According to BEEF-vdW, neutral As_Sc (next to 4 As and 2 Se) in tetragonal Sc₂AsSe (P4/mmm) (32-atom cell, from the pure elements) has an E_f of 4.38 eV.
At the HSE06 level, neutral V_I in rhombohedral TlIO₃ (R3m) (45-atom cell, from the pure elements) (remark: doubtful: it includes the strain energy of another functional's geometry) shows an E_f of 4.83 eV.
At the r2SCAN level, neutral V_Y in tetragonal YZnSbO (P4/nmm) (32-atom cell, from the pure elements) shows an E_f of 5.17 eV.
According to r2SCAN, neutral Cᵢ in trigonal yttrium hafnium nitride (Y₂HfN₃) (P3̄m1) (24-atom cell, from the pure elements) has an E_f of 3.90 eV.